- Mg2B3 (R-3m): r2SCAN meta-GGA net moment 0.00 μB per atom
- defect pyrochlore CsTaTeO6 (Imma): HSE06 hybrid DFT calculated band gap 4.17 eV
- B2 MnNi (Pm-3m): r2SCAN meta-GGA energy of formation -0.29 eV per atom
- CdBeTe2 (Pna2_1): r²SCAN+rVV10 density 5.63 g/cm³, energy above competing phases 18 meV/atom, cohesive energy 3.03 eV/atom
- CaGeOSe2 (P212121): r²SCAN+rVV10 bulk modulus 32 GPa
- Ni5AlP (P4/mmm), (001) surface, no spin: r2SCAN meta-GGA work function 5.08 eV
- ThZr2O6 (P-31m): r2SCAN meta-GGA energy of formation -3.77 eV per atom
- NbAsO4 (P2_1/c): r2SCAN meta-GGA shear modulus 42 GPa, Young's modulus 103 GPa
- ordered WSe1.5S0.5 (P6_3/mmc): HSE06 hybrid DFT calculated least direct gap 2.02 eV, calculated band gap with spin-orbit coupling 1.71 eV, density 7.83 g/cm³, energy above competing phases 1 meV/atom
- TlFe7Sc15GeS32 (Cm): r2SCAN meta-GGA calculated band gap 0.29 eV
- LaLuS3 (Pnma): r2SCAN meta-GGA energy of formation -2.42 eV per atom
- YScGe3 (P6_3/mmc): r2SCAN meta-GGA volume 21.1 Å³ per atom
- RbK5Si12O27 (P321): r²SCAN+rVV10 energy of formation -2.83 eV per atom
- Mg3Be4Te7 (P2_1), carriers: holes: HSE06 with spin-orbit coupling where it matters, at 300 K density-of-states mass of the holes in HSE06 0.56 mₑ
- Ca15PoS14 (Immm), neutral S vacancy: r2SCAN meta-GGA change of the net moment by a vacancy 0.00 μB
- LiZrTiTaC2S2 (P63mc): r2SCAN meta-GGA net moment 0.00 μB per atom
- Ra2MgMoO6 (Fm-3m): HSE06 hybrid DFT calculated least direct gap 3.51 eV
- Bi2CoIrSe2 (P2_1): r²SCAN+rVV10 density 11.00 g/cm³, energy above competing phases 66 meV/atom, cohesive energy 4.07 eV/atom, states at Fermi level 0.17 per eV per atom
- Rb3K9SiTe3F10 (R32): DD-RSH-CAM calculated band gap by DD-RSH-CAM 4.80 eV
- β-divanadium nitride, (10-11) surface: r2SCAN meta-GGA surface energy 2.95 J/m²
- CdAl2Te4 (Pmn2_1): HSE06 hybrid DFT calculated least direct gap 2.12 eV
- LiPt2Al (I4/mmm): r²SCAN+rVV10 bulk modulus 177 GPa
- ordered Cs0.5K0.5Si (I4_1/acd): r²SCAN+rVV10 energy of formation -0.12 eV per atom
- LaAcCu4 (C2/m): r2SCAN meta-GGA calculated band gap 0.00 eV